Simulation summary

We ran r2SCAN on Rh9Co2Fe [P-3m1, trigonal] and found that its density is 11.40 g cm⁻³, its E_hull (compound itself excluded from the hull) is 30 meV/atom, its crystal binding energy relative to isolated atoms is 5.28 eV atom⁻¹ and its density of states at the Fermi level is 0.88 per eV per atom.
When PdIn2O4 [P21/c] is calculated with r2SCAN+rVV10, the density is 7.71 g cm⁻³ and the E_hull (compound itself excluded from the hull) is 69 meV/atom.
We ran r2SCAN+U on FeNi8Ca9O18 [C2/m, monoclinic] and found that its density is 4.83 g cm⁻³ and its E_hull (compound itself excluded from the hull) is 64 meV/atom.
When barium divanadate [P-1, triclinic] is calculated with r2SCAN, the density is 4.50 g cm⁻³, the E_hull (compound itself excluded from the hull) is -19 meV/atom and the crystal binding energy relative to isolated atoms is 6.08 eV atom⁻¹.
We ran r2SCAN+rVV10 on Cs7AsTe2 [P2/m, monoclinic] and found that its density is 4.10 g cm⁻³ and its crystal binding energy relative to isolated atoms is 2.27 eV atom⁻¹.
We ran r2SCAN on tricalcium tungstate [R3, rhombohedral] and found that its density is 5.00 g cm⁻³ and its crystal binding energy relative to isolated atoms is 6.16 eV atom⁻¹.
We ran r2SCAN on TaYN2 [Pnma, orthorhombic] and found that its density is 9.86 g cm⁻³, its E_hull (compound itself excluded from the hull) is 26 meV/atom, its crystal binding energy relative to isolated atoms is 7.05 eV atom⁻¹ and its density of states at the Fermi level is 0.10 per eV per atom.
When HgLi2SiTe2S2 [C2, monoclinic] is calculated with r2SCAN, the density is 4.65 g cm⁻³, the E_hull (compound itself excluded from the hull) is 77 meV/atom and the crystal binding energy relative to isolated atoms is 3.09 eV atom⁻¹.